Compound  Symmetry  Case  Functional  PM-state E_gap (DMFT) [eV]  Largest long-lived local moment along one axis in paramagnetic DMFT [μ_B]  Maximum instantaneous local moment along a single axis (DMFT) [μ_B]
CuMn  P4/mmm  double counting: fixed, kelvin: 600  PBEsol+DMFT at 600 K with a fixed double counting, paramagnetic  0.0  3.7  3.79